DFT results

Q: What does PET-OMAD-S (machine-learned potential) give for the zirconium titanium nitride ZrTi2N3 (space group P2/m, no. 10) (+2.4% axial strain in the [010] direction)?
A: The E(ε) − E(0) is 5.864 meV/atom and the uniaxial tensile stress (negative in compression) is 7.693 GPa.

Q: What does SevenNet-l3i5+D3(BJ) (machine-learned potential) give for AgAlTe2 (space group I-42d) (+1.5% biaxial strain in the (001) plane)?
A: The E(ε) − E(0) is 1.345 meV/atom and the mean in-plane stress σ_∥ (positive = tensile) is 0.477 GPa.

Q: What does WC give for a freestanding sheet of ordered PbS0.5Se0.5 (under an in-plane biaxial strain of +1.5%)?
A: The E(ε) − E(0) is 4.375 meV/atom and the mean in-plane stress (σ_xx + σ_yy)/2 (negative in compression) is 0.986 N/m.

Q: What does PET-MAD-S 1.6 (machine-learned potential) give for the lanthanum yttrium nitride LaY4N5 (space group R-3m, no. 166) (biaxial ε_∥ = +2%, (0001) plane)?
A: The E(ε) − E(0) is 12.16 meV/atom and the mean in-plane stress σ_∥ (positive = tensile) is 6.165 GPa.

Q: What does PBE give for intermetallic NbW2Mo (space group Pmmm, no. 47) (ε_biax = -1.5% in the (001) plane, all other strains zero) (remark: doubtful)?
A: The E(ε) − E(0) is 14.81 meV/atom.

Task: estimate the CHGNet 0.3.0+D3(BJ) (machine-learned potential) result for TaNb3N4 (space group Pmm2) (+1.5% uniaxial strain along [010]).
Answer: E(ε) − E(0) 2.056 meV/atom and uniaxial tensile stress (negative in compression) 3.880 GPa

Task: estimate the PBE result for the barium silicide BaSi (space group Cmcm, no. 63) (biaxial ε_∥ = -3%, (001) plane).
Answer: E(ε) − E(0) 14.12 meV/atom and mean in-plane stress σ_∥ (positive = tensile) -2.514 GPa

Q: What does GFN1-xTB (tight binding) give for Ti3CN2 (space group P-3m1) (+1.5% shear strain between [0001] and [11-20])?
A: The E(ε) − E(0) is 0.718 meV/atom and the τ is 1.609 GPa.

Task: estimate the PBE result for the lithium niobium silver oxide LiNb2AgO6 (space group R32, no. 155) (+1% axial strain in the [0001] direction).
Answer: E(ε) − E(0) 0.634 meV/atom and uniaxial tensile stress (negative in compression) 1.715 GPa

Q: What does PBEsol give for ordered Si0.5Ge0.5 (space group Pmma, no. 51) (biaxial ε_∥ = -1%, (100) plane)?
A: The E(ε) − E(0) is 2.647 meV/atom.

Q: What does PBE+D3 give for SnSSe (space group P2/m, no. 10) (+2% axial strain in the [001] direction)?
A: The E(ε) − E(0) is 2.945 meV/atom and the uniaxial tensile stress (negative in compression) is 1.890 GPa.

Q: What does SevenNet-0 (machine-learned potential) give for Pd2Ni6Ge7Si (space group Pm) (+0.5% biaxial strain in the (001) plane)?
A: The E(ε) − E(0) is 0.275 meV/atom and the mean in-plane stress σ_∥ (positive = tensile) is 0.608 GPa.